{"compound": "monoclinic gallium oxide", "system": "substitutional Pd impurity at the Ga site, charge 0, spin 1/2, on the Ga site with 6 O at a mean 2.00 Å, about C1 symmetry, nucleus: O with 2 Ga at 1.84 to 1.95 Å and 1 Pd at 2.02 Å, 2.02 Å from the atom with the most spin", "method": "r²SCAN on HSE06 geometries", "remark": "in a test radical the isotropic part was over 25% off the all-electron value", "isotropic hyperfine interaction with the oxygen-17 nucleus [MHz]": -24.2, "¹⁷O dipolar hyperfine coupling T (A∥ = a_iso + 2T) [MHz]": -5.02}
{"compound": "MgO", "space_group": "Fm-3m", "system": "S on O's site, charge +3, spin 1/2, about C1 symmetry, nucleus: O with 6 Mg at 2.09 to 2.18 Å, 3.14 Å from the atom with the most spin", "method": "r²SCAN on HSE06 geometries", "remark": "this charge is never the stable one; in a test radical the isotropic part was over 25% off the all-electron value", "isotropic hyperfine interaction with the oxygen-17 nucleus [MHz]": -3.16, "¹⁷O dipolar hyperfine coupling T (A∥ = a_iso + 2T) [MHz]": -4.19}